Calculated properties

At the DFT-r2SCAN level, an N vacancy with added O near the interface of SiO2 on Si3N4 (model 2) (0.0 Å deep in a-Si3N4, measured from interface 1) (remark: one site in one model; not checked against measurements) shows an energy change on passivation, atoms exchanged with O2 molecules, Fermi level at midgap of amorphous Si3N4 (negative if exothermic) of -4.84 eV and a ΔE_rxn for passivation from H2O releasing H2 (exothermic negative), at mid-gap EF of amorphous Si3N4 of -2.36 eV.